Calculated properties

DFT (r2SCAN) run on Ac2Sb3S2 in Cmcm finished: ωp,c = 5.27 eV